DFT results

Task: estimate the r²SCAN+D3(BJ) result for Nb2Ru in P-3m1.
Answer: formation enthalpy -0.28 eV/atom

Q: What does DD-RSH-CAM give for CsCuClI in Cmcm?
A: The calculated band gap is 5.17 eV.

Q: What does DFT-HSE06 give for CaCo2Si2 in I4/mmm?
A: The formation enthalpy is -0.41 eV/atom.

Q: What does DFT-r2SCAN give for ordered Hg0.25Zn0.75Te in P3m1?
A: The formation enthalpy is -0.45 eV/atom.